MACE-MPA-0 (machine-learned potential) gives NaTiNb2O6 in P4/mmm a volume of 12.9 Å³ per atom.

LDA predicts that Fe2CO in R-3m (NM calculation) (remark: doubtful) has an energy relative to the ferromagnetic start of 164.2 meV per Fe atom.

PBEsol predicts that Al3As2Sb in C222 has a formation energy of -0.30 eV per atom.

r²SCAN predicts that NbTi3Si2Ge2 in Pmm2 has a volume of 15.7 Å³ per atom.

PBEsol predicts that HfSiO4 in C2/c has a mean electron effective mass of 0.70 electron masses.

PBE gives RuCoGaAl in P4mm a lattice constant a of 2.959 Å, a lattice constant c of 5.857 Å, a density of 8.313 g/cm³ and a mean distance to the nearest neighbour of 2.535 Å.

Experimentally, GeS (Pnma) has a band gap of 1.6 eV. HSE06 gives orthorhombic GeS a calculated band gap of 1.65 eV.

r2SCAN+D3(BJ) predicts that MgGeSi2O7 in C2 has a volume of 10.2 Å³ per atom.

LDA gives TiMoRh3Co3 in P4mm (-0.8% isotropic strain within the (001) plane) a calculated band gap of 0.00 eV.

MEAM (force field) predicts that MnNi3 in P4/mmm (uniaxial [001] strain of -1.6%) has an energy relative to the unstrained cell of 1.142 meV/atom and a uniaxial stress, positive in tension of -1.987 GPa.

PET-MAD-S 1.6 (machine-learned potential) predicts that WMoCSi in P3m1 has a formation energy of -0.14 eV per atom.

GFN1-xTB (tight binding) predicts that GaB7N8 in Imm2 has a volume of 10.5 Å³ per atom.

PBE predicts that MgScAlO4 in R3m (+1% isotropic strain within the (0001) plane) has a lattice constant a of 3.302 Å, a lattice constant c of 24.85 Å, a density of 3.402 g/cm³, a mean distance to the nearest neighbour of 1.947 Å, a shortest distance from Al to its first shell of neighbours of 1.855 Å and a longest distance from Al to its first shell of neighbours of 1.906 Å.

PBE gives Ga2NP in P3m1 (on the lattice of Al2NP) a density of states within about 0.2 eV of the Fermi level of 0.076 states/eV per atom.

r²SCAN gives Ti2SiO6 in C2 (uniaxial [001] strain of -1%) (remark: doubtful) a hole mass (harmonic mean over directions) of 2.232 m_e.

PBEsol predicts that Cd3ZnTe4 in Cm (-3% isotropic strain within the (001) plane) has a volume of 31.7 Å³ per atom.